Simulation summary

formula & space group & theory & formation energy [eV/atom] \\
\hline
NaSn(HPO$_{4}$)F & P2$_{1}$/c, #14 & r2SCAN+rVV10 & -2.16 \\
Ca$_{7}$PdF$_{16}$ & R$\bar{3}$m, #166 & PBE0 & -3.74 \\